First-principles data

r²SCAN run on Th-Co-Au compound Th₂Co₃Au (space group P-6m2, hexagonal) (remark: doubtful: the cell and its end members may not have kept one structure) finished: energy relative to the composition-weighted average of ThAu₂ and ThCo₂ in their P6/mmm forms = 69.69 meV atom⁻¹